First-principles data

SrNi2Sb2 [#139] by DFT (r2SCAN) => net spin moment 0.00 μB per atom
K2BaAs4S10 [P1] by r2SCAN+rVV10 => net spin moment 0.00 μB per atom
Ca(OH)2 [P-3m1] by r2SCAN+rVV10 => net spin moment 0.00 μB per atom
KPt2 [#227] by DFT (r2SCAN) => net spin moment 0.00 μB per atom
KBi2O2F3 [I4/mmm] by DFT (r2SCAN) => net spin moment 0.00 μB per atom
Na2CaCdSb2 [#26] by DFT (r2SCAN) => net spin moment 0.00 μB per atom
Li2Mg4Hf9N14 [#164] by DFT (r2SCAN) => net spin moment 0.00 μB per atom
Ti2MoB2 [P4/mbm] by DFT (r2SCAN) => net spin moment 0.00 μB per atom